DFT results

(001) Ruddlesden–Popper Ta₂SrK₂O₇ surface, terminated by K over O | r2SCAN | outward relaxation of surface K atoms relative to the slab center: -0.01 Å
(101) Rb₂C₆O₄Br₂·2H₂O surface [No. 14], terminated by Rb (out of RbC₂O₂H) over Br, a half-occupied layer of H, O, C, C₂O₂H (out of RbC₂O₂H), RbC₂O₂H, C, O, Br, 2 H, Br, O, C, RbC₂O₂H and RbC₂O₂H | r2SCAN+rVV10 | outward relaxation of surface Rb atoms relative to the slab center: -0.13 Å
(100) LiEu₂CN₂Br₃ surface [No. 227], terminated by a half-occupied layer of Br over Br | r2SCAN | outward relaxation of surface Br atoms relative to the slab center: -0.19 Å
(100) Sn₃AuCa₄ surface [No. 123], terminated by a half-occupied layer of Ca over AuSn₃ | r2SCAN | outward relaxation of surface Ca atoms relative to the slab center: -0.18 Å
(0001) Ga₂Sr surface [No. 191], terminated by a half-occupied layer of Sr over 2 Ga | r2SCAN | outward relaxation of surface Sr atoms relative to the slab center: -0.45 Å
(010) C₁₀H₁₈Cu₂N₄O₁₀ surface [No. 2], terminated by a half-occupied layer of H over O, 2 H, a half-occupied layer of H and NO | r2SCAN+rVV10 | outward relaxation of surface H atoms relative to the slab center: 0.25 Å
(021) Mg₅CuO₆ surface [No. 12], terminated by a half-occupied layer of O over a half-occupied layer of Cu, a half-occupied layer of O and Mg | r2SCAN | outward relaxation of surface O atoms relative to the slab center: 0.05 Å
Li13Sn5 [P-3m1], (0001) surface, ending in half a plane of Li over Li and Sn | r2SCAN | outward relaxation of surface Li atoms relative to the slab center: -0.66 Å
(100) CdSiAs₂ surface [No. 115], terminated by a half-occupied layer of SiAs over CdAs | r2SCAN | outward relaxation of surface Si atoms relative to the slab center: -0.61 Å | outward relaxation of surface As atoms relative to the slab center: 0.40 Å
(001) Fe₃B₄ surface [No. 71], terminated by Fe over B | r2SCAN | outward relaxation of surface Fe atoms relative to the slab center: -0.05 Å
(110) ZnTi₂B₂ surface [No. 65], terminated by a half-occupied layer of Zn over B | r2SCAN | outward relaxation of surface Zn atoms relative to the slab center: -0.03 Å
C13H14Cl2N2Pb [P21/m], (001) surface, ending in Cl over 2 H | r2SCAN+rVV10 | outward relaxation of surface Cl atoms relative to the slab center: -0.16 Å